Compound & Functional & Formation energy (reference: atom in c-Si) [eV] & Migration energy [eV] \\
\hline
P hopping along Si³⁺-O-Ge(for Si⁴⁺) at a Si(001)/SiO2 interface, model A (across 28: Si-O-Si 167°) & r2SCAN (CP2K, relaxed, mesh: 1) & 4.08 & 0.393 \\